Simulation summary

r²SCAN gives Br₂ClRb₃ in Cmcm, No. 63 a density of 3.149 g/cm³, a mean distance to the nearest neighbour of 3.383 Å, a lattice constant a of 14.14 Å, a lattice constant b of 8.140 Å, a lattice constant c of 8.277 Å and a mean distance from the Rb site to its 6 nearest neighbours of 3.417 Å.
r²SCAN predicts that PtCu2 in P-3m1 has a density of 13.71 g/cm³, a mean distance to the nearest neighbour of 2.548 Å, a lattice constant a of 2.675 Å, a lattice constant c of 6.300 Å and a mean distance from the Cu site to its 12 nearest neighbours of 2.626 Å.
GGA-PBEsol gives CaH₄Mg₃P₄ in P2, No. 3 a density of 1.947 g/cm³, a mean distance to the nearest neighbour of 1.815 Å, a lattice constant a of 6.413 Å, a lattice constant c of 6.872 Å, a β of the conventional cell of 95.62 ° and a mean distance from the P site to its first shell of neighbours of 1.451 Å.
r²SCAN gives Cd₃HgPt₄ in I4/mmm, No. 139 a density of 15.95 g/cm³, a mean distance to the nearest neighbour of 2.853 Å, a lattice constant a of 4.209 Å, a lattice constant c of 15.49 Å and a mean distance from the Hg site to its 12 nearest neighbours of 2.906 Å.